compound	functional	remark	Allen-Feldman thermal conductivity at 600 K [W/(m K)]
amorphous germanium-arsenic-tellurium (8 at.% Ge, 39 at.% As and 53 at.% Te)	r2SCAN+rVV10	a learned potential made the glass; this method failed its lab check; its conductivities tend to be low	0.134